Ca2Si5N8 in Cc, no. 9 was studied in r2SCAN meta-GGA (remark: signs depend on the cell's orientation), where its Pockels coefficient (r31) equals -0.15 pm/V, its Pockels coefficient (r53) equals 0.06 pm/V, its Pockels coefficient (r21) equals 0.05 pm/V and its Pockels coefficient (r51) equals 0.03 pm/V. Within r2SCAN meta-GGA, LiYSiO4 in P21/c, no. 14 (at 600 K) is found to have a lattice thermal conductivity within one 100 nm grain (a) of 3.4 W/(m K), a lattice thermal conductivity within one 100 nm grain (b) of 2.8 W/(m K) and a lattice thermal conductivity within one 100 nm grain (c) of 2.6 W/(m K). P-type transport in HfTi2Ni4Sb4 in I-42m, no. 121 was studied in r²SCAN with spin–orbit coupling (remark: The undoped crystal's own electrons and holes change the coefficient by 10 μV/K or more up to 10¹⁸ per cm³ at 600 K and up to 10¹⁹ at 900 K, and the second set's often at heavier doping and lower temperature too. Those values, of which some even have their sign reversed, hang on the gap, and on giving electrons and holes the same relaxation time. HSE06 gives these bands a gap of 0.88 eV), where its Seebeck coefficient at 900 K (doping 1e+18 per cm³) equals -63 μV/K, its Seebeck coefficient at 900 K (doping 1e+19 per cm³) equals 277 μV/K, its Seebeck coefficient at 900 K (doping 1e+20 per cm³) equals 416 μV/K and its Seebeck coefficient at 900 K (doping 1e+21 per cm³) equals 227 μV/K. Holes in MoSeS in P-3m1 was studied in r²SCAN with spin–orbit coupling (remark: The undoped crystal's own electrons and holes change the coefficient by 10 μV/K or more up to 10¹⁹ per cm³ at 900 K, and the second set's often at heavier doping and lower temperature too. Those values hang on the gap, and on giving electrons and holes the same relaxation time. r2SCAN usually makes a gap too narrow. HSE06 gives these bands a gap of 1.29 eV), where its highest power factor over relaxation time (300 K) equals 4.1 ×10¹⁰ W/(m K² s), its highest power factor over relaxation time (600 K) equals 9.0 ×10¹⁰ W/(m K² s) and its highest power factor over relaxation time (900 K) equals 14 ×10¹⁰ W/(m K² s).